{"formula": "reaction Ru(cymene)(chd)* → Ru(cyclo[C(C(CH3)2)CHCHC(CH3)CHCH])(chd)* + H* on Ru(0001) precovered with 7.5 O per nm²", "case": "1.59 nm² cell, chd: 1,3-cyclohexadiene, cymene: p-cymene", "xc": "optB88-vdW//rev-vdW-DF2", "remark": "the same calculation in rev-vdW-DF2 missed its lab check on clean surfaces' barriers; includes a transfer of charge that depends on the cell, and is probably overstated", "forward activation barrier from the adsorbed reactant [eV]": 0.75}
{"formula": "CdTe", "case": "point defect F_Te, charge state +1", "xc": "r2SCAN", "remark": "such values missed their lab check, which had only other elements", "initial-state shift in Cd 3d core-electron binding energy (ΔCEBE) from its perfect-crystal value, for a single atom 5.3 Å from the defect center [eV]": 0.22, "initial-state contribution to the Te 3d XPS binding-energy shift from the pristine crystal, averaged over 4 atoms 5.4 Å from the defect centre [eV]": 0.36}
{"formula": "bond-breaking step that turns adsorbed SiClF2 into adsorbed SiClF plus fluorine adatom on Co/Si-terminated CoSi2(110)", "xc": "rev-vdW-DF2", "remark": "this method missed its lab check", "forward activation barrier from the adsorbed reactant [eV]": 0.49}
{"formula": "clean (110) facet of RuAl", "case": "ordered monolayer of the amine C12H27N (R-NH2 → RNH2*, R = dodecyl)", "xc": "optB88-vdW on rev-vdW-DF2 geometries", "remark": "this kind of calculation missed its lab check; r2SCAN+rVV10's magnetism here may be an artefact", "surface coverage that minimizes the energy per molecule (out of 3.19, 3.99 and 5.32) [molecules/nm²]": 3.19}
{"formula": "amorphous HfO2 bearing 6.7 fluorine atoms per square nanometer", "case": "N atom (bonded to 2 C and Hf) of intact adsorbed HfCp(NMe2)3, at a coverage of 0.84/nm²", "xc": "r²SCAN on r²SCAN+rVV10 geometries", "remark": "one small patch, and a learned potential made the glass; the surface is metastable, as it has a lower form", "ground-state QTAIM charge of N [e]": -1.26, "q_Bader(N) with the core hole (hole charge included) [e]": -1.19, "Bader electrons gained by the adsorbate upon core-hole creation (overestimates the charge transfer)": 0.12}
{"formula": "hydroxyl-terminated hexagonal La2O3(0001) with a surface OH density of 10.0 nm⁻²", "case": "surface O atom (bonded to H and 3 La; donating an H bond to O; 0.1 Å below the adsorbate-free surface's top heavy atom) beside the adsorbed product of the step O-H* + O-Hf(C5H5)(NMe2)2* → (O)2Hf(C5H5)(NMe2)* + HNMe2 (earlier: HfCp(NMe2)3 binds at O-H and loses NMe2 as HNMe2), at a coverage of 0.83/nm²", "xc": "r²SCAN ΔSCF on r²SCAN+rVV10 geometries", "remark": "its lab check passed, but had no case like this; one of several forms of this termination; the surface is metastable, as it has a lower form; the product may have lower forms; a little less sure, as it converged slowly", "O 1s BE (vs. E_vac of the adsorbate-free surface, one-point calibration to experiment) [eV]": 533.96}
{"formula": "am-Ga2O3", "case": "Ga atom (with a share of the trapped electrons; neighbours O at 1.88, 1.95 and 1.97 Å; nearest metal Ga at 2.42 Å; 1.38 Å from the defect) at an O vacancy with one H 2.1 Å away (charge -1; as H on metal; the missing O was bonded to 3 Ga; the metals nearest to the vacant site are Ga at 1.4 Å, Ga at 1.6 Å, Ga at 2.2 Å, Ga at 3.2 Å and Ga at 3.6 Å)", "xc": "LAK on r²SCAN geometries", "remark": "such values missed their lab check; a learned potential made the glass; metals trap two of the electrons", "⁷¹Ga quadrupole coupling C_Q (eQV_zz/h) [MHz]": -19.5, "asymmetry ηQ of the quadrupole coupling tensor": 0.77}
{"formula": "bare Pt(111)", "case": "ordered monolayer of the carboxylic acid C7HF5O2 (R-COOH → RCOO* + ½ H2, R = pentafluorophenyl), 3 molecules per nm², 1 per cell", "xc": "BEEF-vdW on rev-vdW-DF2 geometries", "remark": "not checked against measurements", "reaction energy per molecule relative to the uncoated surface and gas-phase molecules (negative = favorable) [eV]": -0.23, "substrate work function before coating [eV]": 5.92}
{"formula": "bare AlN(10-10)", "case": "C atom (bonded to 3 H and N; one of 6 alike) of adsorbed HfCp(NMe2)3 (with a ligand detached from its metal), coverage 0.59 per nm²", "xc": "r²SCAN+rVV10", "remark": "partly dissociated, with a bond stretched by over 18%; at best metastable, as a reacted form is lower", "shortest C–H bond [Å]": 1.09, "longest C–H bond [Å]": 1.10, "carbon–nitrogen bond length [Å]": 1.45, "height h above the top non-H atom of the adsorbate-free slab [Å]": 4.3}
{"formula": "α-cristobalite SiO2(101) with 4.9 single silanols per nm²", "case": "band of the Hf-Cl stretch of Cl bonded to Hf (mixed with the skeletal bend at Ge bonded to four O; the lower in wavenumber of 2 such; one mode per cell) at the reacting site after the step Ge-O-H* + HfCl4 → Ge-O-HfCl3* + HCl (earlier: GeCl4 binds at O-H and loses Cl as HCl, then H2O replaces the grafted group's Cl with OH, releasing HCl (three times)), 1.6 nm² cell", "xc": "PBEsol", "remark": "not checked against measurements; the product may have lower forms; less sure, as it couples to atoms that were held; rough, from few k-points", "infrared intensity per cell, sum of the two in-plane polarizations [km/mol]": 17}
{"formula": "the reaction SiH3CH3* → CH3* + SiH3* on Si-terminated tetragonal MoSi2(112) precovered with 16.9 F per nm²", "case": "1.24 nm² cell", "xc": "optB88-vdW//rev-vdW-DF2", "remark": "the same calculation in rev-vdW-DF2 missed its lab check on clean surfaces' barriers; the surface itself rearranges; the layer rearranges into a higher form than its reference, and a lower one may exist; the layer has a lower arrangement that the search missed; may include a further rebuilding of the surface", "ETS − E(separately adsorbed products) [eV]": 2.52}
{"formula": "Si", "case": "(Au_Si–Li_i) defect complex, most stable geometry for each charge state", "xc": "HSE06", "remark": "the spin is unsure", "change in charged-state formation energy at EF = VBM, q = +1, hydrostatic ΔV/V = -1.5% [meV]": 91, "change in charged-state formation energy at EF = VBM, q = +1, hydrostatic ΔV/V = +1.5% [meV]": -89, "E_f(ε) − E_f(0) for charge state q = +1 with EF at the VBM, biaxial strain ε = -2% in the (001) plane, most favorable orientation [meV]": 231, "E_f(ε) − E_f(0) for charge state q = +1 with EF at the VBM, biaxial strain ε = +2% in the (001) plane, most favorable orientation [meV]": 3, "formation enthalpy change of the defect in charge state +1 with uniaxial loading along [110] to -1% strain, preferred orientation, Fermi energy at the valence-band edge [meV]": 105, "formation enthalpy change of the defect in charge state +1 with uniaxial loading along [110] to +1% strain, preferred orientation, Fermi energy at the valence-band edge [meV]": 0}